Calculated properties

Within r²SCAN, La2ZrIr4Ge3 (P-4m2) (remark: metallic, and in good metals electrons carry most of the heat) is found to have a K/G of 2.78, a longitudinal elastic wave velocity (v_l) of 4.45 km s⁻¹, a shear sound velocity of 2.19 km s⁻¹, an average acoustic velocity of 2.46 km s⁻¹, a Debye temperature of 273 K and a minimum lattice thermal conductivity of 0.68 W/(m·K).

α-ZrNCl was studied in r2SCAN+rVV10, where its K/G equals 1.36, its longitudinal elastic wave velocity (v_l) equals 4.72 km s⁻¹, its shear sound velocity equals 2.88 km s⁻¹, its average acoustic velocity equals 3.18 km s⁻¹, its Debye temperature equals 351 K and its minimum lattice thermal conductivity equals 0.80 W/(m·K).

La2Ni3IrSn4 (P-4m2) was studied in r²SCAN (remark: metallic, and in good metals electrons carry most of the heat), where its K/G equals 2.81, its longitudinal elastic wave velocity (v_l) equals 4.19 km s⁻¹, its shear sound velocity equals 2.06 km s⁻¹, its average acoustic velocity equals 2.31 km s⁻¹, its Debye temperature equals 251 K and its minimum lattice thermal conductivity equals 0.61 W/(m·K).

CrAsTe (P2₁3) was studied in r²SCAN, where its K/G equals 1.39, its longitudinal elastic wave velocity (v_l) equals 4.82 km s⁻¹, its shear sound velocity equals 2.92 km s⁻¹, its average acoustic velocity equals 3.22 km s⁻¹, its Debye temperature equals 344 K and its minimum lattice thermal conductivity equals 0.76 W/(m·K).